[PBEsol ΔSCF on r2SCAN+rVV10 geometries] amorphous SiO2 with 4.1 OH per nm², Si atom (in Cl3Si2; bonded to 3 Cl and Si) of the adsorbed product of the step O-H* + (O)2Si(SiCl3)Cl* → (O)3Si(SiCl3)* + HCl (earlier: Si2Cl6 binds at O-H and loses Cl as HCl, then the grafted group loses Cl as HCl to another O-H; SiCl3 = trichlorosilyl), coverage 0.69 per nm² (remark: its lab check passed, but had no case like this; one small patch, and a learned potential made the glass; the surface is metastable, as it has a lower form; the product may have lower forms): E_B(Si 2p3/2) (adsorbate-free surface E_vac = 0, calibrated to one experimental line) = 108.41 eV, ΔE_B(Si 2p3/2) relative to the substrate line = -0.18 eV
[r2SCAN ΔSCF on r2SCAN+rVV10 geometries] pristine p(2×2)-reconstructed Si(100) with buckled dimers, surface Si atom (bonded to 3 Si, and to O of the adsorbate; 0.4 Å below the adsorbate-free surface's top heavy atom) beside intact adsorbed acetic acid, coverage 0.85 × 10¹⁴ cm⁻²: E_B(Si 2p3/2) (adsorbate-free surface E_vac = 0, calibrated to one experimental line) = 104.66 eV, ΔE_B(Si 2p3/2) relative to the substrate line = 0.41 eV, initial-state contribution to the substrate-referenced silicon 2p3/2 binding-energy shift = 0.18 eV, final-state contribution to the Si 2p3/2 core-level shift relative to the substrate peak = 0.23 eV
[HSE06 ΔSCF on r2SCAN+rVV10 geometries] a-Si3N4 with 4.3 NH2/nm² and 4.3 NH/nm², surface Si atom (bonded to 3 N, and to O of the adsorbate; 1.4 Å below the adsorbate-free surface's top heavy atom) beside reacted CF3COOH (split into C2F3O2 (on Si) and H (on N)), coverage 0.86 × 10¹⁴ cm⁻² (remark: its lab check passed, but had no case like this; one small patch, and a learned potential made the glass; the surface is metastable, as it has a lower form; other products may be lower): E_B(Si 2p3/2) (adsorbate-free surface E_vac = 0, calibrated to one experimental line) = 106.41 eV, ΔE_B(Si 2p3/2) relative to the substrate line = 1.14 eV
[PBEsol ΔSCF on r2SCAN+rVV10 geometries] bare NiSi(010), in the setting Pnma, whose b is the shortest axis, surface Si atom (bonded to 4 Ni and Si, and to C of the adsorbate; 0.1 Å above the adsorbate-free surface's top heavy atom) beside reacted CF3 (split into CF2 (on Si) and F (on Si)), coverage 0.89 per nm² (remark: its lab check passed, but had no case like this; the thin slab distorts; the surface is metastable, as it has a lower form; other products may be lower): Si 2p3/2 BE (vs. E_F, one-point calibration to experiment) = 99.37 eV, ΔE_B(Si 2p3/2) relative to the substrate line = -0.40 eV
[PBEsol ΔSCF on r2SCAN+rVV10 geometries] clean CoSi2(111) with the surface stacking sequence Si/Co/Si, Si atom (in H7NSi3; bonded to 3 H and N) of reacted trisilylamine (split into H7NSi3 (on Co and Si), H (on Co) and H (on Co and Si)), coverage 0.91 × 10¹⁴ cm⁻² (remark: its lab check passed, but had no case like this; other products may be lower): Si 2p3/2 BE (vs. E_F, one-point calibration to experiment) = 101.00 eV, ΔE_B(Si 2p3/2) relative to the substrate line = 1.42 eV